Task: estimate the PBEsol result for a (112̄0)-oriented surface of TaCuO₃ in R3̄c, #167 (7.8 Å slab).
Answer: ⟨d_NN⟩ 1.879 angstrom, distance between the top and bottom atomic planes of the slab 7.675 angstrom and min. internuclear distance 1.802 angstrom

Task: estimate the PBEsol result for a (100)-oriented surface of InAu₃ in Pmmn, #59 (4.7 Å slab).
Answer: ⟨d_NN⟩ 2.903 angstrom, distance between the top and bottom atomic planes of the slab 2.576 angstrom and min. internuclear distance 2.867 angstrom

Task: estimate the PBEsol result for a (110)-oriented surface of fct iron platinum (7.6 Å slab).
Answer: ⟨d_NN⟩ 2.610 angstrom, distance between the top and bottom atomic planes of the slab 5.634 angstrom and min. internuclear distance 2.609 angstrom

Task: estimate the PBEsol result for a (112̄0)-oriented surface of Al₄InP₅ in R3m, #160 (7.8 Å slab).
Answer: ⟨d_NN⟩ 2.355 angstrom, distance between the top and bottom atomic planes of the slab 6.821 angstrom and min. internuclear distance 2.322 angstrom

Task: estimate the PBE result for a (100)-oriented surface of Al₆CuPt₂ in I4/mmm, #139 (6.2 Å slab).
Answer: ⟨d_NN⟩ 2.510 angstrom, distance between the top and bottom atomic planes of the slab 4.119 angstrom and min. internuclear distance 2.500 angstrom

Q: What does PBEsol give for the (0001) surface of MnCo2 in P-3m1 (17.8 Å film) (remark: doubtful)?
A: The ⟨d_NN⟩ is 2.383 angstrom, the distance between the top and bottom atomic planes of the slab is 15.69 angstrom and the min. internuclear distance is 2.357 angstrom.

Task: estimate the PBEsol result for a (101̄0)-oriented surface of PtCrTe₄ in P3̄m1, #164 (10.3 Å slab).
Answer: ⟨d_NN⟩ 2.624 angstrom, distance between the top and bottom atomic planes of the slab 9.121 angstrom and min. internuclear distance 2.586 angstrom

Task: estimate the PBEsol result for a (110)-oriented surface of fluorite-type cobalt disilicide (7.5 Å slab).
Answer: ⟨d_NN⟩ 2.289 angstrom, distance between the top and bottom atomic planes of the slab 5.696 angstrom and min. internuclear distance 2.287 angstrom

Q: What does PBEsol give for the (110) surface of chalcopyrite CuGaSe2 in I-42d (5.9 Å film)?
A: The ⟨d_NN⟩ is 2.360 angstrom, the distance between the top and bottom atomic planes of the slab is 4.543 angstrom and the min. internuclear distance is 2.328 angstrom.

Task: estimate the PBEsol result for a (010)-oriented surface of Ga₅P₂As₃ in Cm, #8 (5.9 Å slab).
Answer: ⟨d_NN⟩ 2.383 angstrom, distance between the top and bottom atomic planes of the slab 4.496 angstrom and min. internuclear distance 2.324 angstrom

Q: What does PBE give for a (110)-oriented surface of aluminum orthotantalate in C2/m, #12 (7.2 Å slab)?
A: The ⟨d_NN⟩ is 1.808 angstrom, the distance between the top and bottom atomic planes of the slab is 6.444 angstrom and the min. internuclear distance is 1.743 angstrom.

Q: What does PBEsol give for a (100)-oriented surface of CdPtHf₄ in C2/m, #12 (16.9 Å slab)?
A: The ⟨d_NN⟩ is 2.868 angstrom, the distance between the top and bottom atomic planes of the slab is 14.79 angstrom and the min. internuclear distance is 2.749 angstrom.

Q: What does PBEsol give for a film, in (100) orientation, of vanadium(IV) oxide (roughly 11 Å in thickness, outermost O sites occupied by Se)?
A: The ⟨d_NN⟩ is 1.912 angstrom, the thickness d from the bottommost to the topmost atom is 12.49 angstrom and the distance from a substituted site to the nearest host atom in the film is 2.420 angstrom.

Q: What does PBE give for a (112̄0)-oriented surface of Hg₂CdSTe₂ in P3m1, #156 (4.5 Å slab)?
A: The ⟨d_NN⟩ is 2.646 angstrom, the distance between the top and bottom atomic planes of the slab is 3.063 angstrom and the min. internuclear distance is 2.481 angstrom.

Q: What does LDA give for a (112̄0)-oriented surface of Zn₃Cd₂S₃Se₂ in R3m, #160 (3.9 Å slab)?
A: The ⟨d_NN⟩ is 2.286 angstrom, the distance between the top and bottom atomic planes of the slab is 2.866 angstrom and the min. internuclear distance is 2.214 angstrom.

Task: estimate the LDA result for a (100)-oriented surface of GaCu₂BSe₄ in I4̄, #82 (10.7 Å slab).
Answer: ⟨d_NN⟩ 2.146 angstrom, distance between the top and bottom atomic planes of the slab 10.98 angstrom and min. internuclear distance 1.926 angstrom

Task: estimate the PBEsol result for a (112̄0)-oriented surface of TiSiC₂ in P3m1, #156 (6.5 Å slab).
Answer: ⟨d_NN⟩ 1.866 angstrom, distance between the top and bottom atomic planes of the slab 5.095 angstrom and min. internuclear distance 1.795 angstrom

Task: estimate the PBEsol result for a (010)-oriented surface of Ga₃InAsPSb₂ in Cm, #8 (10.5 Å slab).
Answer: ⟨d_NN⟩ 2.467 angstrom, distance between the top and bottom atomic planes of the slab 9.190 angstrom and min. internuclear distance 2.331 angstrom

Task: estimate the PBEsol result for a (100)-oriented surface of ScBS₃ in I4̄m2, #119 (3.4 Å slab).
Answer: ⟨d_NN⟩ 2.013 angstrom, distance between the top and bottom atomic planes of the slab 4.722 angstrom and min. internuclear distance 1.735 angstrom

Q: What does PBEsol give for a film, in (110) orientation, of NiFeBeSi (roughly 8 Å in thickness, outermost Be sites occupied by Zn)?
A: The ⟨d_NN⟩ is 2.296 angstrom, the thickness d from the bottommost to the topmost atom is 6.850 angstrom and the distance from a substituted site to the nearest host atom in the film is 2.429 angstrom.

Q: What does PBE give for the (100) surface of KAlF4 in I-4m2 (11.0 Å film) (remark: doubtful)?
A: The ⟨d_NN⟩ is 1.890 angstrom and the min. internuclear distance is 1.696 angstrom.

Q: What does PBEsol give for a (112̄0)-oriented surface of quicksilver in P6₃/mmc, #194 (6.5 Å slab)?
A: The ⟨d_NN⟩ is 3.055 angstrom, the distance between the top and bottom atomic planes of the slab is 4.525 angstrom and the min. internuclear distance is 3.055 angstrom.

Task: estimate the LDA result for a (112̄0)-oriented surface of antimony arsenide in R3m, #160 (6.1 Å slab).
Answer: ⟨d_NN⟩ 2.578 angstrom, distance between the top and bottom atomic planes of the slab 3.809 angstrom and min. internuclear distance 2.480 angstrom

Task: estimate the PBEsol result for a (110)-oriented surface of zinc-blende gallium mononitride (9.5 Å slab).
Answer: ⟨d_NN⟩ 1.903 angstrom, distance between the top and bottom atomic planes of the slab 8.013 angstrom and min. internuclear distance 1.842 angstrom